First-principles data

Within r²SCAN, a sheet of Sb2OS2 (+2.4% uniaxial strain in its plane, at right angles to a shortest lattice vector) is found to have a unit-cell edge length a of 4.046 Å, a cell length b of 10.47 Å, a mean nearest-neighbour distance of 2.275 Å, a thickness t measured between outermost atomic centres of 3.025 Å, a minimum first-shell distance around S of 2.415 Å and a maximum distance from S to its first-shell neighbors of 2.730 Å.
Within PET-MAD-S 1.6+D3(BJ) (machine-learned potential), Rb2CsScF6 (I4/m) (-2.4% equibiaxial strain in (110)) is found to have an energy relative to the unstrained structure of 5.679 meV per atom and a mean in-plane stress σ∥ (positive = tensile) of -1.899 GPa.